First-principles data

Co6HfZr2Si6 (Fmmm, #69); DFT-LDA; density of electronic states g(E) within roughly 0.4 eV on either side of the Fermi level: 0.593 states/eV per atom
(100) TaPt2Ni surface (Pmmn, #59), d_slab = 6.6 Å; HSE06 hybrid DFT (remark: doubtful); E_vac − E_F: 4.99 eV
Ti4AuAsN2 (P-6m2, #187); DFT (PBEsol); min. optical phonon freq. at Γ (imag. as negative): 79.70 cm^-1
(110) Ir2CoZn surface (P4mm, #99), d_slab = 3.8 Å; HSEsol; theoretical band-gap energy: 0.00 eV
Ti2Sn (P63/mmc, #194), Ag on the Sn site, 1 in every 12 substituted; r2SCAN+D3(BJ)+SOC (remark: doubtful); energy of substitution: 1.74 eV
(100) LaFe2PN surface (Cmcm, #63), d_slab = 7.5 Å; DFT (PBEsol); E_vac − E_F: 3.68 eV
Hf6PtBi (Pm-3, #200), neutral Bi-on-Hf antisite defect, 32-atom supercell, elemental reference states; PET-OMat-S (machine-learned potential); ΔE_f: 0.89 eV
LiSiGeAs3 (Cc, #9); r2SCAN meta-GGA; E_form: -0.24 eV atom⁻¹